Computed values

compound, case, functional, remark, result
(100) surface of LiF, "ligand transfer F* + BF2Cl → Cl* + BF3, which hands Cl to a top Li atom (originally bonded to 5 F), 1.18 nm² slab cell", r2SCAN+rVV10, -, ZPE correction to E_ads before reaction 0.01 eV
fluorinated w-ZnO(10-10) (11.9 F/nm²), "ligand transfer F* + SiHCl3 → Cl* + SiHFCl2, which hands Cl to a top Zn atom (originally bonded to 4 F and 1 O), 1.34 nm² slab cell", r2SCAN+rVV10, "the surface is metastable, as it has a lower form", ZPE correction to E_ads before reaction 0.02 eV
β-Si3N4(0001) with mixed NH2 (6.0 per nm²) and NH (6.0 per nm²) termination, "reaction N-H* + TaCl5 → N-TaCl4* + HCl (first ligand exchange), in-plane supercell area 1.50 nm²", r2SCAN+rVV10, -, ZPE(adsorbed state before reaction) − ZPE(separated reactants) 0.05 eV
otherwise H-covered 3C-SiC(001)-2×1, "reaction SiCl2(g) → SiCl2* (addition to dangling bonds; one Si atom bonds to the bare site) at a bare Si atom, H* on an Si next to the site, 1.52 nm² cell", r2SCAN+rVV10, -, ZPE(adsorbed state before reaction) − ZPE(separated reactants) 0.02 eV; change in zero-point energy from the separated reactants to the product 0.05 eV
clean GaP(110), "etch step COF2(g) → COF (on 1 P) + F (on 1 Ga) (COF2 breaking its C-F bond), 1.25 nm² slab cell", r2SCAN+rVV10, the adsorbed state is a chemically bound adduct; the path starts from an adduct, ZPE correction to E_ads before reaction 0.01 eV
α-Al2O3 (1-102) surface without adsorbates, "etch step COF2(g) → COF (on 1 Al and 1 O) + F (on 1 Al) (COF2 breaking its C-F bond), A_cell = 1.22 nm²", r2SCAN+rVV10, -, ΔE_ZPE of adsorption into the pre-reaction state 0.02 eV; ΔZPE_rxn (separated reactants → product) 0.04 eV
clean Ti(0001), "reaction SiMe3(NMe2) → SiMe3* + NMe2* (dissociative adsorption), in-plane supercell area 1.19 nm²", r2SCAN+rVV10, "may bind too weakly, as it quenches the slab's magnetism in r2SCAN+rVV10; r2SCAN+rVV10's magnetism here may be an artefact", ZPE(adsorbed state before reaction) − ZPE(separated reactants) -0.02 eV
(10-14) surface of MgCl2, "ligand transfer Cl* + Ga(CH3)3 → CH3* + GaCl(CH3)2, which hands CH3 to a top Mg atom (originally bonded to 5 Cl), 1.56 nm² slab cell", r2SCAN+rVV10, -, "ZPE correction to E_ads before reaction 0.05 eV; ΔE_ZPE for the reaction, from isolated reactants to isolated products 0.00 eV"
"diamond(100)-(2×1):H, one H on each dimer atom", "etch step (*C)2(*CH)CH + Br(g) → (*C)2(*CH)C• + HBr(g) (Br• taking H), 1.01 nm² slab cell", r2SCAN+rVV10, "the gas has taken charge in one state, which semilocal DFT tends to put too low; without the halogen atom's spin-orbit coupling", ZPE correction to E_ads before reaction -0.02 eV